Computed values

| Compound | Space group | System | Functional | Remark | Result | observed |
|---|---|---|---|---|---|---|
| NiAs-type barium oxide | P63/mmc | - | HSE06 | - | isotropic shear modulus μ (Hill approximation) 29.49 GPa; VRH Young's modulus 78.08 GPa; elastic stiffness c11 115.5 GPa; elastic stiffness c12 65.27 GPa; elastic stiffness c13 32.65 GPa; elastic stiffness c33 174.4 GPa | BaO (rock salt, Fm-3m): shear modulus = 36.7 GPa (280 K, adiabatic, Hill average of single-crystal constants, ultrasonic pulse) |
| orthorhombic Al4IrCu | Pmmn | 2/2 SL | PET-OMAD-S (machine-learned potential) | - | isotropic shear modulus μ (Hill approximation) 37.74 GPa; VRH Young's modulus 101.3 GPa; Poisson's ratio from the Hill-averaged bulk and shear moduli 0.341; longitudinal wave velocity of the polycrystalline aggregate 5.036 km/s; polycrystalline shear wave velocity 2.471 km/s; elastic-constant Debye temperature T_D 325.9 K | - |
| FeCo2Pt2Pd3 | P4/nmm | 2 + 2 superlattice | MACE-MPA-0 (machine-learned potential) | - | isotropic shear modulus μ (Hill approximation) 79.41 GPa; VRH Young's modulus 210.1 GPa; Poisson's ratio from the Hill-averaged bulk and shear moduli 0.323; longitudinal wave velocity of the polycrystalline aggregate 4.837 km/s; polycrystalline shear wave velocity 2.473 km/s; elastic-constant Debye temperature T_D 341.3 K | - |
| rock-salt YN | Fm-3m | - | r2SCAN | - | isotropic shear modulus μ (Hill approximation) 128.4 GPa; VRH Young's modulus 307.7 GPa; elastic stiffness c11 335.4 GPa; elastic stiffness c12 87.21 GPa; elastic stiffness c44 131.3 GPa; Poisson's ratio from the Hill-averaged bulk and shear moduli 0.198 | - |
| orthorhombic silicon disulfide | Ibam | - | r2SCAN+D3(BJ) | - | isotropic shear modulus μ (Hill approximation) 8.23 GPa; VRH Young's modulus 21.31 GPa; Poisson's ratio from the Hill-averaged bulk and shear moduli 0.296 | - |
| tetragonal SnIn2LiSr | I4mm | - | PET-OMat-S (machine-learned potential) | - | isotropic shear modulus μ (Hill approximation) 17.72 GPa; VRH Young's modulus 44.31 GPa; elastic stiffness c11 47.75 GPa; elastic stiffness c12 20.80 GPa; elastic stiffness c13 18.85 GPa; elastic stiffness c33 53.49 GPa | - |
| rhombohedral SnCeO4 | R-3m | 1/1 SL | PET-OMat-S (machine-learned potential) | - | isotropic shear modulus μ (Hill approximation) 52.85 GPa; VRH Young's modulus 143.6 GPa; Poisson's ratio from the Hill-averaged bulk and shear moduli 0.358; longitudinal wave velocity of the polycrystalline aggregate 5.808 km/s; polycrystalline shear wave velocity 2.728 km/s; elastic-constant Debye temperature T_D 393.1 K | - |
| monoclinic NbTaB3 | C2/m | 2/2 SL | PET-OMat-S (machine-learned potential) | - | isotropic shear modulus μ (Hill approximation) 203.5 GPa; VRH Young's modulus 490.0 GPa; Poisson's ratio from the Hill-averaged bulk and shear moduli 0.204; longitudinal wave velocity of the polycrystalline aggregate 7.386 km/s; polycrystalline shear wave velocity 4.504 km/s; elastic-constant Debye temperature T_D 684.3 K | - |
| monoclinic GaNi4Sr2Ge | P21/m | 2/2 SL | PET-OMat-S (machine-learned potential) | - | isotropic shear modulus μ (Hill approximation) 24.88 GPa; VRH Young's modulus 65.16 GPa; Poisson's ratio from the Hill-averaged bulk and shear moduli 0.309; longitudinal wave velocity of the polycrystalline aggregate 3.914 km/s; polycrystalline shear wave velocity 2.056 km/s; elastic-constant Debye temperature T_D 254.4 K | - |
| tetragonal NiFeVHf | P4mm | - | PET-OMat-S (machine-learned potential) | - | isotropic shear modulus μ (Hill approximation) 50.52 GPa; VRH Young's modulus 137.8 GPa; elastic stiffness c11 235.2 GPa; elastic stiffness c12 129.3 GPa; elastic stiffness c13 130.4 GPa; elastic stiffness c33 271.1 GPa | - |
| CuInSeS | Pm | 2 + 2 superlattice | PET-MAD-S 1.6 (machine-learned potential) | - | isotropic shear modulus μ (Hill approximation) 22.91 GPa; VRH Young's modulus 61.39 GPa; Poisson's ratio from the Hill-averaged bulk and shear moduli 0.340; longitudinal wave velocity of the polycrystalline aggregate 4.234 km/s; polycrystalline shear wave velocity 2.085 km/s; elastic-constant Debye temperature T_D 245.8 K | - |
| MgMnSe2 | P4/mmm | 1 + 1 superlattice | PET-OMat-S (machine-learned potential) | not the ground state | isotropic shear modulus μ (Hill approximation) 36.78 GPa; VRH Young's modulus 91.31 GPa; Poisson's ratio from the Hill-averaged bulk and shear moduli 0.241; longitudinal wave velocity of the polycrystalline aggregate 4.739 km/s; polycrystalline shear wave velocity 2.767 km/s; elastic-constant Debye temperature T_D 333.8 K | - |
| monoclinic Cd2MgCaSr2Sb2As2 | Cm | - | MACE-MPA-0 (machine-learned potential) | - | isotropic shear modulus μ (Hill approximation) 22.29 GPa; VRH Young's modulus 56.32 GPa; highest zone-center phonon frequency of the computed cell 212.8 1/cm; Poisson's ratio from the Hill-averaged bulk and shear moduli 0.264; longitudinal wave velocity of the polycrystalline aggregate 3.705 km/s; polycrystalline shear wave velocity 2.099 km/s | - |
| Sc2Te3 | I41md | - | SevenNet-0 (machine-learned potential) | - | isotropic shear modulus μ (Hill approximation) 4.37 GPa; VRH Young's modulus 11.50 GPa; elastic stiffness c11 25.32 GPa; elastic stiffness c12 6.08 GPa; elastic stiffness c13 4.45 GPa; elastic stiffness c33 15.40 GPa | - |
| AuSn4Sb | R-3m | - | PET-OMat-S (machine-learned potential) | - | isotropic shear modulus μ (Hill approximation) 3.67 GPa; VRH Young's modulus 10.70 GPa; elastic stiffness c11 46.24 GPa; elastic stiffness c12 39.77 GPa; elastic stiffness c13 36.98 GPa; elastic stiffness c33 53.21 GPa | - |
| cubic ZnRhIrTi | F-43m | - | PET-OMat-S (machine-learned potential) | - | isotropic shear modulus μ (Hill approximation) 95.41 GPa; VRH Young's modulus 248.2 GPa; highest zone-center phonon frequency of the computed cell 233.2 1/cm; Poisson's ratio from the Hill-averaged bulk and shear moduli 0.301; longitudinal wave velocity of the polycrystalline aggregate 5.310 km/s; polycrystalline shear wave velocity 2.835 km/s | - |
| tetragonal Al2MgSe4 | I-4 | - | PET-OMAD-S (machine-learned potential) | - | isotropic shear modulus μ (Hill approximation) 18.58 GPa; VRH Young's modulus 47.31 GPa; elastic stiffness c11 50.53 GPa; elastic stiffness c12 20.98 GPa; elastic stiffness c13 30.28 GPa; elastic stiffness c33 50.45 GPa | - |
| Bi2Se2ICl | P3m1 | 1 + 1 superlattice | r2SCAN+D3(BJ) | - | isotropic shear modulus μ (Hill approximation) 12.29 GPa; VRH Young's modulus 31.29 GPa; Poisson's ratio from the Hill-averaged bulk and shear moduli 0.273 | - |
| orthorhombic Ni5Cu5Ti2 | Pmmm | 1/1 SL | EAM (force field) | - | isotropic shear modulus μ (Hill approximation) 49.93 GPa; VRH Young's modulus 131.6 GPa; Poisson's ratio from the Hill-averaged bulk and shear moduli 0.318; longitudinal wave velocity of the polycrystalline aggregate 4.815 km/s; polycrystalline shear wave velocity 2.490 km/s; elastic-constant Debye temperature T_D 361.0 K | - |
| tetragonal MnVTa2 | P4/mmm | - | SevenNet-0 (machine-learned potential) | - | isotropic shear modulus μ (Hill approximation) 45.71 GPa; VRH Young's modulus 128.2 GPa; elastic stiffness c11 312.3 GPa; elastic stiffness c12 168.1 GPa; elastic stiffness c13 170.8 GPa; elastic stiffness c33 316.7 GPa | - |
| monoclinic Ni2PtCuCo2Si6 | Pc | 2/2 SL | PET-OMat-S (machine-learned potential) | - | isotropic shear modulus μ (Hill approximation) 31.03 GPa; VRH Young's modulus 87.39 GPa; Poisson's ratio from the Hill-averaged bulk and shear moduli 0.408; longitudinal wave velocity of the polycrystalline aggregate 5.431 km/s; polycrystalline shear wave velocity 2.140 km/s; elastic-constant Debye temperature T_D 303.0 K | - |
| tetragonal HgCdSe2 | P-4m2 | 2/2 SL | PBEsol | - | isotropic shear modulus μ (Hill approximation) 14.56 GPa; VRH Young's modulus 39.95 GPa; Poisson's ratio from the Hill-averaged bulk and shear moduli 0.372; longitudinal wave velocity of the polycrystalline aggregate 3.231 km/s; polycrystalline shear wave velocity 1.460 km/s; elastic-constant Debye temperature T_D 160.3 K | - |
| trigonal GaAlN2 | P3m1 | 1/1 SL | r2SCAN | - | isotropic shear modulus μ (Hill approximation) 122.1 GPa; VRH Young's modulus 305.8 GPa; Poisson's ratio from the Hill-averaged bulk and shear moduli 0.252; estimated Vickers hardness (empirical correlation) 18.44 GPa; longitudinal wave velocity of the polycrystalline aggregate 8.809 km/s; polycrystalline shear wave velocity 5.074 km/s | - |
| orthorhombic Mn2WCrO8 | Amm2 | 1/1 SL | MACE-MPA-0 (machine-learned potential) | - | isotropic shear modulus μ (Hill approximation) 23.86 GPa; VRH Young's modulus 60.56 GPa; highest zone-center phonon frequency of the computed cell 881.2 1/cm; Poisson's ratio from the Hill-averaged bulk and shear moduli 0.269; longitudinal wave velocity of the polycrystalline aggregate 4.111 km/s; polycrystalline shear wave velocity 2.312 km/s | - |
| orthorhombic Pt2Ni3Co3 | Pmmn | 2/2 SL | PBEsol | - | isotropic shear modulus μ (Hill approximation) 111.3 GPa; VRH Young's modulus 289.5 GPa; Poisson's ratio from the Hill-averaged bulk and shear moduli 0.301; longitudinal wave velocity of the polycrystalline aggregate 5.442 km/s; polycrystalline shear wave velocity 2.904 km/s; elastic-constant Debye temperature T_D 425.6 K | - |
| hexagonal ZnAuPt2Sr4 | P-6m2 | - | PET-OMat-S (machine-learned potential) | - | isotropic shear modulus μ (Hill approximation) 10.35 GPa; VRH Young's modulus 27.35 GPa; elastic stiffness c11 61.62 GPa; elastic stiffness c12 39.88 GPa; elastic stiffness c13 12.08 GPa; elastic stiffness c33 23.00 GPa | - |
| rhombohedral WReLi4S6 | R32 | 2/2 SL | PET-OMat-S (machine-learned potential) | - | isotropic shear modulus μ (Hill approximation) 57.67 GPa; VRH Young's modulus 140.3 GPa; Poisson's ratio from the Hill-averaged bulk and shear moduli 0.217; longitudinal wave velocity of the polycrystalline aggregate 5.439 km/s; polycrystalline shear wave velocity 3.270 km/s; elastic-constant Debye temperature T_D 435.2 K | - |
| tetragonal NiCuU2P4 | P-4m2 | 1/1 SL | PET-OMat-S (machine-learned potential) | - | isotropic shear modulus μ (Hill approximation) 73.64 GPa; VRH Young's modulus 185.6 GPa; highest zone-center phonon frequency of the computed cell 353.6 1/cm; Poisson's ratio from the Hill-averaged bulk and shear moduli 0.261; longitudinal wave velocity of the polycrystalline aggregate 4.950 km/s; polycrystalline shear wave velocity 2.817 km/s | - |
| orthorhombic PtCo6Mn | Pmm2 | - | MACE-MPA-0 (machine-learned potential) | - | isotropic shear modulus μ (Hill approximation) 82.09 GPa; VRH Young's modulus 212.4 GPa; highest zone-center phonon frequency of the computed cell 240.4 1/cm; Poisson's ratio from the Hill-averaged bulk and shear moduli 0.294; longitudinal wave velocity of the polycrystalline aggregate 5.164 km/s; polycrystalline shear wave velocity 2.790 km/s | - |
| triclinic RbHSO3 | P-1 | - | MACE-MPA-0+D3(BJ) (machine-learned potential) | - | isotropic shear modulus μ (Hill approximation) 12.43 GPa; VRH Young's modulus 31.44 GPa; highest zone-center phonon frequency of the computed cell 2977 1/cm; Poisson's ratio from the Hill-averaged bulk and shear moduli 0.264; longitudinal wave velocity of the polycrystalline aggregate 3.595 km/s; polycrystalline shear wave velocity 2.035 km/s | - |
| tetragonal ZnAuPt2 | P4/mmm | - | PET-MAD-S 1.6 (machine-learned potential) | - | isotropic shear modulus μ (Hill approximation) 62.97 GPa; VRH Young's modulus 168.9 GPa; elastic stiffness c11 233.6 GPa; elastic stiffness c12 130.6 GPa; elastic stiffness c13 157.4 GPa; elastic stiffness c33 249.1 GPa | - |
| Rh4Cu | I4/mmm | - | MACE-MPA-0 (machine-learned potential) | - | isotropic shear modulus μ (Hill approximation) 103.7 GPa; VRH Young's modulus 269.0 GPa; elastic stiffness c11 402.2 GPa; elastic stiffness c12 121.6 GPa; elastic stiffness c13 176.2 GPa; elastic stiffness c33 259.1 GPa | - |